Computed values

formula; space group; case; experiment; theory; calculated energy band gap [eV]
SrHfO3; Imma; -; SrHfO3 (cubic perovskite, Pm-3m): band gap = 6.1 eV; r²SCAN; 4.62
GaAl₄BAs₆; Cm, no. 8; -; -; r2SCANh+SOC; 1.39
HgInBr; F-43m; on the lattice of HgInI; -; B1WC; 2.23
ZrSi2C3; Pmm2; -; -; HSE06; 0.87
Bi₂TeS₃; P1, no. 1; -; -; HISS+SOC; 0.69
CaAgBi; F-43m, no. 216; -; -; r²SCAN; 0.00
Mg₃HgIr₂Cu₆; R3m, no. 160; -; -; PBEsol; 0.00
TiNb2Al; P42/mmc; -; -; HSE06; 0.00